Simulation summary

r2SCAN meta-GGA run on Ir3Hf5Y2 [Cmc2_1] finished: resistivity times mean free path along worst axis = 54.5 ×10⁻¹⁶ Ω m²
r2SCAN meta-GGA run on Cu4TiSc [P4/mmm] finished: resistivity times mean free path along worst axis = 102 ×10⁻¹⁶ Ω m²
r2SCAN+rVV10 run on HfCaSb [P4/nmm] finished: resistivity times mean free path along worst axis = 403 ×10⁻¹⁶ Ω m²
r2SCAN meta-GGA run on Mg3Pt12Zn [P4/mmm] finished: resistivity times mean free path along worst axis = 8.62 ×10⁻¹⁶ Ω m²
r2SCAN meta-GGA run on MgTaNi14 [P4/mmm] finished: resistivity times mean free path along worst axis = 19.7 ×10⁻¹⁶ Ω m², spin polarisation of current = 45 %
r2SCAN meta-GGA run on Y2Ag2Sn3 [Cmcm] finished: resistivity times mean free path along worst axis = 79.7 ×10⁻¹⁶ Ω m²
r2SCAN meta-GGA run on Pd3Ti3GeSi2 [P-62m] finished: resistivity times mean free path along worst axis = 46.3 ×10⁻¹⁶ Ω m²
r2SCAN meta-GGA run on Y5PS5 [C2/m] finished: resistivity times mean free path along worst axis = 31.0 ×10⁻¹⁶ Ω m²